## hydrogenated amorphous silicon carbide (SiC:H) with 42% H (modelled as Si40C44H60), reaction Si-C + HF → Si-F + H-C of one molecule with one Si-C bond, at one 1.9 Å bond picked for a low transition state, with the attacked Si bonded to 4 C, and the leaving C to 4 Si at angles of 86°, 121° and 122° to the bond, with the molecule beside it, before it reacts
r2SCAN+rVV10 results
remark: the glass is a bond-switching model
Bader atomic charge Q of the attacked silicon centre: 2.72 e
net atomic charge of the leaving C from Bader analysis: -2.68 e
net Bader charge on the reacting molecule's F: -0.80 e
AIM charge on the hydrogen atom being transferred: 0.70 e

## low-k organosilicate glass (SiCOH) with a 2:3 CH3:Si ratio (Si₂₇C₁₈O₄₅H₅₄ supercell), reaction Si-O + HBr → Si-Br + H-O of one molecule with one Si-O bond, at one 1.64 Å bond picked for a low product, with the attacked Si bonded to 3 O and 1 C, and the leaving O to 2 Si at an angle of 134° to the bond, at the transition state
r2SCAN+rVV10 results
remark: the glass is a bond-switching model
Bader atomic charge Q of the attacked silicon centre: 2.98 e
net atomic charge of the leaving O from Bader analysis: -1.54 e
net Bader charge on the reacting molecule's Br: -0.66 e
AIM charge on the hydrogen atom being transferred: 0.65 e

## amorphous SiOCN with 11% H (modelled as Si40O40N18C10H14), reaction Si-O + NH3 → Si-NH2 + H-O of one molecule with one Si-O bond, at one 1.68 Å bond picked for a low transition state, with the attacked Si bonded to 2 O, 1 N and 1 C, and the leaving O to 2 Si at an angle of 153° to the bond, with the molecule beside it, before it reacts
r2SCAN+rVV10 results
remark: the glass is a bond-switching model; other bonds change too
Bader atomic charge Q of the attacked silicon centre: 3.02 e
net atomic charge of the leaving O from Bader analysis: -1.64 e
net Bader charge on the reacting molecule's N: -1.37 e
AIM charge on the hydrogen atom being transferred: 0.47 e

## amorphous SiBCN with 8 at.% H (Si₂₈B₂₄N₅₄C₈H₁₀ model), reaction Si-C + NH3 → Si-NH2 + H-C of one molecule with one Si-C bond, at the top of the barrier for cleaving one typical 1.88 Å bond between the attacked Si center with 3 N and 1 C ligands and a leaving C connected to 1 B and 3 Si at 77, 99 and 115 degrees to that bond
r2SCAN+rVV10 results
remark: the glass is a bond-switching model; other bonds change too; the highest of 2 saddles; the H passes by way of another atom; a higher saddle may lie on the way; the search may have missed a lower form
Bader atomic charge Q of the attacked silicon centre: 3.04 e
net atomic charge of the leaving C from Bader analysis: -2.55 e
net Bader charge on the reacting molecule's N: -1.48 e
AIM charge on the hydrogen atom being transferred: 0.43 e

## amorphous hydrogenated silicon carbonitride (a-SiCN:H) containing 39 at.% hydrogen (Si₃₆N₂₂C₂₈H₅₄ model), reaction Si-CH3 + H2S → Si-SH + CH4 of one molecule with one Si-CH3 bond, at one 1.87 Å bond picked as typical, with the attacked Si bonded to 1 H and 3 C, and the leaving C to 3 H and 1 Si at angles of 105°, 113° and 114° to the bond, in the product
r2SCAN+rVV10 results
remark: the glass is a bond-switching model
Bader atomic charge Q of the attacked silicon centre: 2.69 e
net Bader charge on the reacting molecule's S: -0.67 e

## amorphous SiO2, reaction Si-O + HF → Si-F + H-O of one molecule with one Si-O bond, at one 1.63 Å bond picked for a low transition state, with the attacked Si bonded to 4 O, and the leaving O to 2 Si at an angle of 125° to the bond, in the product
r2SCAN+rVV10 results
remark: a learned potential made the glass
Bader atomic charge Q of the attacked silicon centre: 3.26 e
net atomic charge of the leaving O from Bader analysis: -1.47 e
net Bader charge on the reacting molecule's F: -0.84 e
AIM charge on the hydrogen atom being transferred: 0.68 e

## amorphous hydrogenated silicon carbonitride (a-SiCN:H) containing 21 at.% hydrogen (Si₄₆N₃₂C₂₆H₂₈ model), reaction Si-N + NH3 → Si-NH2 + H-N of one molecule with one Si-N bond, at one 1.86 Å bond picked as typical, with the attacked Si bonded to 2 N and 2 C, and the leaving N to 3 Si at angles of 117° and 128° to the bond, with the molecule beside it, before it reacts
r2SCAN+rVV10 results
remark: the glass is a bond-switching model; other bonds change too
Bader atomic charge Q of the attacked silicon centre: 2.82 e
net atomic charge of the leaving N from Bader analysis: -2.27 e
net Bader charge on the reacting molecule's N: -1.30 e
AIM charge on the hydrogen atom being transferred: 0.46 e

## amorphous Si₄₄N₆₂H₂₆ (a model of SiN:H at 20 at.% H concentration), reaction Si-H + NH3 → Si-NH2 + H2 of one molecule with one Si-H bond, at one 1.48 Å bond picked as typical, with the attacked Si bonded to H at 1.48, N at 1.71, N at 1.75 and N at 1.75 Å, and the leaving H to 1 Si, before the molecule comes
r2SCAN+rVV10 results
remark: the glass is a bond-switching model
Bader atomic charge Q of the attacked silicon centre: 2.98 e
net atomic charge of the leaving H from Bader analysis: -0.67 e